Within ωB97M-V//r2SCAN+rVV10, HBr adsorbed on fluorinated β-Ga2O3(010), with 2.9 terminal F and 8.7 bridging F per nm² (coverage 0.73 per nm², intact) (remark: not checked against measurements; the surface is metastable, as it has a lower form; at best metastable, as a reacted form is lower in r2SCAN+rVV10) is found to have a binding energy to the surface (negative if bound) of -0.66 eV.
Within transition-state theory on optB88-vdW//r2SCAN+rVV10, bis(ethylcyclopentadienyl)ruthenium adsorbed on a full inhibitor layer of butylphosphonic acid (bound by BuPO3H2 → PC4H10O3* + ½ H2; 5.6 per nm²) on bare TiN(100) slab (1.78 nm² supercell) (remark: not checked against measurements; its electronic state is in doubt; with estimated vibrations) is found to have a log10 of the molecular desorption rate constant in s⁻¹ at 150 °C of 12.5.
An O atom (bonded to 1 In, 2 Ga and 1 Zn; 2.61 Å from the defect) at an O vacancy holding two H (charge +2; as one H on metal and a hydroxyl; the missing O was bonded to 3 In and 1 Zn; nearest metals In at 2.1 Å, In at 2.1 Å, In at 2.6 Å, Zn at 2.7 Å and Ga at 3.2 Å) in amorphous InGaZnO4 quenched at 3 K/ps was studied in LAK on r2SCAN geometries (remark: such values missed their lab check; a learned potential made the glass), where its ¹⁷O quadrupolar coupling constant C_Q equals 2.01 MHz.
polar Pca2₁ ZrO2 containing Sr on 3.12% of cation sites together with compensating O-site vacancies on 1.56% of O sites ((111) film, biaxial strain ε = -2%, one quasi-random cation arrangement in a Zr31SrO63 cell) was studied in r2SCAN+rVV10, where its mean atomic charge of Sr from Bader analysis equals 1.59 e, its mean atomic charge of Zr from Bader analysis equals 2.68 e and its mean atomic charge of O from Bader analysis equals -1.34 e.
Within binary-encounter-Bethe (BEB) theory on Hartree-Fock orbitals with an ωB97M-V threshold, gaseous ClF (name: chlorine monofluoride) (remark: not checked against measurements) is found to have a maximum of the total ionization cross section σ_ion(E) for electron collisions of 4.04 Å² and an electron energy at the peak of the ionisation cross section of 90 eV.
Within RPBE on rescaled PBEsol geometries, cleavage through a sheet of Y on Co sites in the (0001) plane of Co (No. 194) (Y coverage 4.78 atoms nm⁻² or 1 per 4 primitive 1×1 cells, no net cell charge, cleavage through a 1.98 Å interlayer gap) (remark: the same calculation in PBEsol missed its lab check) is found to have a relaxed ΔW_sep per Y atom (bulk-to-surface E_seg, negative if embrittling) of -2.76 eV and a relative shift of the relaxed separation work from the pure-crystal value of -53.1 %.
Within r2SCAN+rVV10, an unsupported 8-cation-layer slab model of the (110) surface of cubic fluorite CeO2 (Fm-3m) (bare surfaces) (remark: not checked against measurements; the k-mesh can miss a band edge) is found to have an electron affinity from the bulk CBM, averaged over both surfaces of 3.32 eV.
the gas-phase ion-pair formation e⁻ + ZnCl2(NHMe2) → ZnCl2⁻ + HNMe2⁺ + e⁻ was studied in B2GP-PLYP-D3(BJ)//ωB97X-D3(BJ) (remark: not checked against measurements), where its thermochemical threshold Eth(0 K) equals 8.19 eV.